Computed values

The band of the antisymmetric C-H stretch of CH2 bonded to C and N (mixed with the antisymmetric C-H stretch of CH3 bonded to N; one mode per cell) at the reacting site after the step (O)2Hf(NEtMe)2* + H2O → (O)2Hf(NEtMe)(OH)* + HNEtMe (earlier: Hf(NEtMe)4 binds at O-H and loses NEtMe as HNEtMe, then the grafted group loses NEtMe as HNEtMe to another O-H) on a-SiO$_{2}$ (4.1 OH/nm²) (in-plane cell area of 1.5 nm²) was studied in r2SCAN+rVV10 (remark: one small patch, and a learned potential made the glass; the product may have lower forms), where its mean bond length ⟨r⟩ of the stretching bonds equals 1.099 Å, its Cartesian force constant of the bonded pair projected onto the bond axis equals 28.2 eV/Å² and its band composition (share of the assigned motion) equals 53 %.